Calculated properties

Q: What does HSE06 hybrid DFT give for Sn2PbS2Se (space group Cmcm) (remark: doubtful: it includes the strain energy of another functional's geometry)?
A: The enthalpy of mixing ΔH$_{mix}$ from the I4/mmm end members Pb$_3$S$_2$Se and Sn$_3$S$_2$Se is 0.469 meV atom⁻¹.

Q: What does DFT (PBE) give for the (001) surface of W2MoSi6 (space group C222) (13.3 Å film)?
A: The vacuum work function is 4.27 eV.

Q: What does MACE-MPA-0 (machine-learned potential) give for Rb substituting for Ba in BaPtP (space group P213) (1 in 8)?
A: The substitution energy is 1.48 eV.

Task: estimate the r2SCAN meta-GGA result for the (10-10) surface of wurtzite GaSb (space group P63mc) (7.5 Å film).
Answer: IP 4.75 eV
In experiments on GaSb (F-43m), the ionisation energy is 4.76 eV.

Q: What does HSEsol give for a (010)-oriented surface of indium monotelluride (space group C2/m) (4.5 Å film)?
A: The CBM depth below vacuum is 4.25 eV.

Task: estimate the PET-OMat-S (machine-learned potential) result for a Bi$_{Nb}$ center in WC-type niobium nitride (space group P-6m2) (1 in 18).
Answer: substitution energy 6.21 eV

Q: What does DFT (PBEsol) give for the (010) surface of GeSiO4 (space group P21/c) (4.4 Å film) (remark: doubtful: it includes the strain energy of another functional's geometry)?
A: The surface energy σ is 1.09 J m-2.

Q: What does DFT (PBEsol) give for a Bi$_{Sr}$ center in Sr$_2$ZnN$_2$ (space group I4/mmm) (1 in 10)?
A: The substitution energy is 2.96 eV.

Q: What does SCAN give for YGaScInN$_4$ (space group Pmm2) (remark: doubtful)?
A: The harmonic average of the effective mass of holes over crystal directions is 0.650 m_0.

Q: What does r2SCAN meta-GGA give for ThCd$_3$ (space group P6$_3$/mmc)?
A: The DOS within ~0.2 eV of E$_F$ is 0.475 states/eV per atom.

Task: estimate the r2SCAN meta-GGA result for Pb$_3$S$_2$Se (space group I4/mmm).
Answer: unit-cell edge length a 4.276 Å and lattice parameter c 18.13 Å

Q: What does DFT-LDA give for Cd2Zn3S3Se2 (space group R3m)?
A: The compression modulus is 72 GPa.

Task: estimate the DFT (PBEsol) result for Al2In4SbAs4P (space group P1).
Answer: E$_f$ -0.23 eV per atom

Q: What does DFT (PBEsol) give for a Ga$_{Si}$ center in zinc silicate phase II (1 in 4)?
A: The substitution energy is 5.27 eV.

Q: What does SevenNet-0+D3(BJ) (machine-learned potential) give for a (100)-oriented surface of SiGeN$_2$O (space group P2$_1$) (14.5 Å film)?
A: The surface energy σ is 1.83 J m-2.

Task: estimate the PBE+D3(BJ) result for zirconium molybdate (space group P-3m1).
Answer: unit-cell edge length a 5.924 Å, lattice parameter c 5.828 Å, D$_{calc}$ 3.853 g/cc, average distance from each atom to its closest neighbor 1.792 Å and mean Mo–neighbor distance (4 nearest neighbors) 1.775 Å
As measured, ZrMo2O8 (monoclinic, C2/c) has a density of 4.771 g/cm³ (powder, X-ray density, X-ray diffraction).